{"formula": "MgBiS₂Br", "sg": "C2/m", "case": "(100) surface plane, t_film = 6.3 Å", "xc": "HISS", "E_vac − E_VBM [eV]": 6.2}
{"formula": "chalcopyrite-ordered Ga₂AsSb", "case": "(110) surface plane, t_film = 8.4 Å", "xc": "DFT-PBEsol", "E_vac − E_VBM [eV]": 4.8}
{"formula": "Rb₂PdF₃Br", "sg": "Amm2", "case": "(110) surface plane, t_film = 5.4 Å", "xc": "DFT-PBEsol", "remark": "doubtful: the cells may differ in a second way, such as a distortion that only some of them made, so their differences needn't come from the stated change", "E_vac − E_VBM [eV]": 4.8}
{"formula": "Hf₂Pt₂S₃Se₅", "case": "two-dimensional structure", "xc": "TASK", "remark": "doubtful", "E_vac − E_VBM [eV]": 5.8}
{"formula": "CsC₂N₅", "sg": "C2/c", "case": "(001) surface plane, t_film = 12.0 Å", "xc": "DFT-r2SCAN", "E_vac − E_VBM [eV]": 6.8}
{"formula": "Ruddlesden-Popper strontium orthotitanate", "sg": "I4/mmm", "case": "(100) surface plane, t_film = 5.8 Å", "xc": "MS-B86bl", "E_vac − E_VBM [eV]": 3.6}
{"formula": "AgInSTe", "sg": "Cc", "case": "(010) surface plane, t_film = 8.6 Å", "xc": "DFT-r2SCAN", "E_vac − E_VBM [eV]": 5.7}
{"formula": "KTlAu2Te2", "sg": "P-3m1", "case": "(11-20) surface, 11.6 Å film", "xc": "DFT-r2SCAN", "E_vac − E_VBM [eV]": 4.6}
{"formula": "Li₂PbGeS₃Se", "sg": "Cm", "case": "(010) surface plane, t_film = 13.8 Å", "xc": "HSE03", "E_vac − E_VBM [eV]": 5.5}
{"formula": "YbAl₂Si₂", "sg": "P-3m1", "case": "(11-20) surface plane, t_film = 4.1 Å", "xc": "MS-PBEl", "remark": "4f levels left out", "E_vac − E_VBM [eV]": 4.5}
{"formula": "SnGe2", "sg": "C2/m", "case": "(100) surface, 18.9 Å film, hydrogen-capped", "xc": "DFT-r2SCAN", "E_vac − E_VBM [eV]": 4.3}
{"formula": "In₄AlP₄Sb", "sg": "Imm2", "case": "(010) surface plane, t_film = 8.4 Å", "xc": "DFT-HSE06", "E_vac − E_VBM [eV]": 5.0}